We ran r²SCAN on orthorhombic GeSe (+0.75% uniaxial deformation along [010]) (remark: doubtful) and found that its hole mass (harmonic mean over directions) is 1.251 m_e.